Calculations on F1 Na2 Rb1 Te1 (No. 123) with DFT (PBEsol) yield a volume of 25.5 Å³/atom.
With HSE06 hybrid DFT, we obtain for CdGa2S3Se (P1) a calculated band gap of 2.96 eV.
Calculations on Hf1 Mo3 Nb2 (No. 65) with PET-OMat-S (machine-learned potential) yield a bulk modulus of 187 GPa.
With DFT (PBEsol), we obtain for Cr1 Nb3 (No. 123) (remark: without LO-TO splitting) a highest zone-center phonon frequency of 274 cm-1.
Calculations on Al1 O3 Sn1 (No. 162) with MACE-MPA-0 (machine-learned potential) (remark: without LO-TO splitting) yield a highest zone-center phonon frequency of 663 cm-1.
Calculations on Hf1 Se6 Sn2 (No. 12) with r²SCAN+rVV10 yield a mean electron effective mass of 0.62 m_e.
With SevenNet-l3i5 (machine-learned potential), we obtain for Al7 As3 P4 (No. 146) a shear modulus (Hill average) of 36.95 GPa, a Young's modulus (Hill average) of 96.05 GPa, an elastic constant C11 of 137.8 GPa, an elastic constant C12 of 55.22 GPa, an elastic constant C13 of 46.45 GPa and an elastic constant C33 of 147.3 GPa.
Calculations on Sn1 Ti1 (No. 194) with DFT (PBEsol) yield a lowest optical phonon at the zone centre (negative if imaginary) of 118.9 cm⁻¹.
Calculations on Ag4 Mg2 S3 Se5 Si2 (No. 1) with r2SCAN meta-GGA yield a hole mass (harmonic mean over directions) of 0.694 m_e, a shear modulus (Hill average) of 15.42 GPa, a Young's modulus (Hill average) of 42.18 GPa, a highest zone-centre vibration of the computed cell of 502.3 cm⁻¹, an energy of mixing from MgAg2SiSe4 and MgAg2SiS4 in the Pmn21 structure of 6.472 meV/atom and a Poisson's ratio (Hill average) of 0.368.
Calculations on IrNi7 (Fm-3m) with AM05 yield a net magnetic moment of 0.49 μB/atom.
Calculations on Ge1 O4 Si1 (No. 65) with r²SCAN+D3(BJ) yield a mean electronic relative permittivity of 3.593 and a long-wavelength refractive index (mean over directions) of 1.895.
Calculations on Al4 As1 In2 P5 (No. 156) with DFT (PBEsol) yield a bulk modulus of 77 GPa.